Within r²SCAN+rVV10, the reaction Cu* + 2 Htfac(g) → Cu(tfac)2(g) + H2(g) (tfac = trifluoroacetylacetonate) at the added Cu atom (originally bonded to 3 Cu) on adatom on Cu(111) (simulation cell with a 1.37 nm² cross-section parallel to the surface) (remark: not checked against measurements) is found to have an overall reaction energy per removed atom of 0.00 eV.
the decomposition of chemisorbed or physisorbed TiHCl to surface-bound TiH and Cl on N/Ti-terminated TiN(100) was studied in optB88-vdW//rev-vdW-DF2 (remark: this method puts whole depositions too far uphill), where its ΔE_rxn (species adsorbed separately) equals 1.50 eV.
the reaction [Fe(H2O)6]³⁺ + C5H5N ⇌ [Fe(C5H5N)(H2O)5]³⁺ + H2O in aqueous solution (ligand, in any protonation state: pyridine) was studied in ωB97M-V/C-PCM//B3LYP-D4 with no outer waters (remark: the same calculation in ωB97M-V/SMD missed its lab check), where its base-10 logarithm of the binding constant K at 25 °C equals 5.0.
An In atom (neighbours O at 2.08, 2.11, 2.17, 2.18, 2.33 and 2.51 Å; nearest metal Ga at 3.18 Å; 3.87 Å from the defect) at interstitial H (charge 0; as H on metal; nearest metals Zn at 1.7 Å, Zn at 1.8 Å, Ga at 2.9 Å, Zn at 3.4 Å and Zn at 3.5 Å) in amorphous InGaZnO4 (cooled at 3 K/ps) was studied in HSE06 on r²SCAN geometries (remark: a learned potential made the glass; this form is never the stable one in HSE06), where its s-projected atomic spin population (PAW sphere) equals -0.004 electrons, its p contribution to the atom's net spin in its projector augmented-wave (PAW) sphere equals -0.002 electrons and its atomic d spin population ρd within the PAW radius equals 0.001 electrons.